Computed values

BaSr2O3 (space group Immm) was studied in MACE-MPA-0 (machine-learned potential), where its shear modulus (VRH average) equals 47.16 GPa, its E_VRH equals 117.7 GPa, its polycrystalline Poisson's ratio ν (Hill average) equals 0.248, its longitudinal sound velocity v_l (polycrystalline) equals 5.172 km/s, its polycrystalline transverse sound velocity equals 2.994 km/s and its θ_D from elastic constants equals 371.0 K.
Within M05, monoclinic In2PbBr2I2 (space group C2/m) (biaxially strained by +1.6% in the (100) plane) is found to have a calculated direct gap E_g,dir of 3.126 eV.
orthorhombic zirconium molybdenum carbide ZrMo2C (space group Cmmm) was studied in r2SCAN, where its E_form equals -0.25 eV/atom.
orthorhombic HfSiC2 (space group Pmc21) was studied in PET-OMAD-S (machine-learned potential) (remark: without LO-TO splitting), where its maximum zone-center phonon frequency (no LO-TO splitting) equals 851 cm^-1.